{"compound": "tetragonal P42/nmc ZrO₂ with Sc and Nb substituting 12.5% and 12.5% of the cations, respectively", "system": "stress-free, Zr₂₄Sc₄Nb₄O₆₄ SQS supercell, one configuration", "method": "r²SCAN+rVV10", "remark": "not checked against measurements", "direction-averaged optical permittivity": 5.18}
{"compound": "polar Pca2₁ phase of Hf₀.₅Zr₀.₅O₂ with 12.5 cat.% Tb and compensating vacancies on 3.12% of O sites", "system": "stress-free, Hf₁₄Zr₁₄Tb₄O₆₂ SQS supercell, one configuration", "method": "DFT (LDA)", "remark": "not checked against measurements", "direction-averaged optical permittivity": 5.17}
{"compound": "P42/nmc-phase ZrO₂ whose cation sites are 6.25% La and whose O sites are 1.56% vacant, the vacancies compensating the dopant", "system": "stress-free, Zr₃₀La₂O₆₃ SQS supercell, one configuration", "method": "DFT (LDA)", "remark": "not checked against measurements", "direction-averaged optical permittivity": 5.53}
{"compound": "tetragonal P42/nmc ZrO₂ with Lu and Ta substituting 6.25% and 6.25% of the cations, respectively", "system": "stress-free, Zr₂₈Lu₂Ta₂O₆₄ SQS supercell, one configuration", "method": "DFT (LDA)", "remark": "not checked against measurements", "direction-averaged optical permittivity": 5.57}
{"compound": "monoclinic (P21/c) HfO2 with Y on 12.5% of the cation sites and compensating vacancies on 3.12% of the O sites", "system": "stress-free, one quasi-random Hf28Y4O62 cell", "method": "r²SCAN+rVV10", "remark": "not checked against measurements", "direction-averaged optical permittivity": 4.45}
{"compound": "(La,Sc):Hf₀.₅Zr₀.₅O₂, tetragonal P42/nmc, 3.12% La plus 3.12% Sc cation-site substitution with compensating vacancies on 1.56% of O sites", "system": "stress-free, Hf₁₅Zr₁₅LaScO₆₃ SQS supercell, one configuration", "method": "r²SCAN+rVV10", "remark": "not checked against measurements; the tetragonal cell is distorted, and is tetragonal only on average", "direction-averaged optical permittivity": 4.87}
{"compound": "tetragonal polymorph of ZrO₂ (P42/nmc) with cerium replacing 6.25% of the host cations", "system": "lattice-matched to the polar phase's (001) plane under +2% biaxial strain, own minimum-energy orientation, cation disorder from a single Zr₃₀Ce₂O₆₄ SQS", "method": "DFT (LDA)", "remark": "not checked against measurements; the tetragonal cell is distorted, and is tetragonal only on average", "direction-averaged optical permittivity": 5.37}
{"compound": "tellurium-doped HfO₂, monoclinic P21/c polymorph, 12.5% cation-site doping", "system": "stress-free, Hf₂₈Te₄O₆₄ SQS supercell, one configuration", "method": "DFT (r2SCAN)", "remark": "not checked against measurements", "direction-averaged optical permittivity": 4.79}